DFT results

La2RuSn2 intermetallic in C2/m by r2SCAN -> mean atomic volume 27.5 Å³ per atom
Br2 C2 Mn3 O6 in P-3 by PBE -> mean atomic volume 20.5 Å³ per atom